Task: estimate the r2SCAN result for SrCa8Ir2 (#12).
Answer: B0 20 GPa

Task: estimate the r2SCAN result for RuPtGaAl (#47).
Answer: B0 220 GPa